Task: estimate the r²SCAN result for LaPS (space group Pnma, #62).
Answer: computed band gap 0.5 eV

Task: estimate the PBE0 result for cubic K2GeF6.
Answer: computed band gap 9.5 eV

Task: estimate the r²SCAN result for BeF2 (space group I-4m2, #119).
Answer: computed band gap 9.1 eV

Q: What does r²SCAN give for Os5Cu3 (space group P-6m2, #187)?
A: The computed band gap is 0.0 eV.